Simulation summary

Compound, Case, Theory, Remark, Result
Si(100)-(2×1) passivated with one H per dimer atom (two per dimer), "etch step (*Ge)(*Si)(*SiH)SiH + HCl(g) → (*Ge)(*Si)SiHCl + *SiH2 (HCl breaking the Si-Si dimer bond; Ge in place of one of the site's Si neighbours), lateral cell area of 1.18 nm²", ωB97M-V//r²SCAN+rVV10, not checked against measurements, E_ads of the reactant prior to reaction (more negative = stronger binding) -0.15 eV; product energy with respect to the separated reactants -1.04 eV
amorphous SiO2 with 4.1 OH per nm², "reaction O-H* + SiMe3(OEt) → O-SiMe2(OEt)* + CH4 (first ligand exchange), 1.45 nm² cell", ωB97M-V//r²SCAN+rVV10 with a CCSD(T) cluster correction, not checked against measurements; one patch of a glass that a learned potential made, "adsorption energy before reaction, E(adsorbed) − E(separated) -1.10 eV; E_rxn (separated products vs. separated reactants) -1.75 eV; E(adsorbed products) − E(separated reactants), before desorption -1.90 eV; desorption energy E_des (gaseous product) 0.15 eV"